First-principles data

| compound | symmetry | method | mean distance d_avg of the 6 nearest atoms from the Ca site [Å] |
|---|---|---|---|
| monoclinic NaCaBO₃ | C2/c, monoclinic | r2SCAN | 2.336 |
| MgCaCl4 | P2/m | PBE+D3(BJ) | 2.713 |
| thortveitite-type dicalcium diarsenate | C2/m, monoclinic | PBEsol | 2.337 |
| CaZn3O4 | C2/m | LDA | 2.258 |